First-principles data

Zn2NiCo2Se5 (space group C2221) by r²SCAN => epitaxial strain on Fe(001) (best simple match) 2.2 %